{"compound": "bare W(110) as against amorphous SiO2 with 4.1 × 10¹⁴ OH/cm²", "system": "initial uptake of tricarbonyl(trimethylenemethane)ruthenium after the inhibitor butanal (100 Pa; a full layer wherever it stays), 10 Pa precursor partial pressure", "method": "transition-state theory on r²SCAN+rVV10 (no better than guessing on published processes)", "remark": "this method missed its lab check on sticking probabilities; first steps on ideal surfaces, not a film's selectivity; one patch of a glass that a learned potential made; the limits are for a further step that takes 1 s or no time; the reference surface relaxed to a lower form; the slab has a lower form; this approach missed its lab check on selectivity; uptake on W(110) is rough", "lower bound on the orders of magnitude by which uptake is faster on W(110) than on SiO2 at 150 °C": -8.2, "lower bound on the orders of magnitude by which uptake is faster on W(110) than on SiO2 at 250 °C": -9.5, "lower bound on the orders of magnitude by which uptake is faster on W(110) than on SiO2 at 350 °C": -10.4, "upper end of the range of log10(rate on W(110) / rate on SiO2) for uptake at 150 °C": -7.0, "upper end of the range of log10(rate on W(110) / rate on SiO2) for uptake at 250 °C": -4.5, "upper end of the range of log10(rate on W(110) / rate on SiO2) for uptake at 350 °C": -2.0}